## Ti5WRh4 (P4/mmm)
DFT-r2SCAN results
optical dielectric constant (real part, 633 nm): 0.10
dielectric loss factor ε″ at 633 nm wavelength: 20

## Ca3MgZn (Cmcm)
DFT-r2SCAN results
optical dielectric constant (real part, 633 nm): -9.1
dielectric loss factor ε″ at 633 nm wavelength: 4.9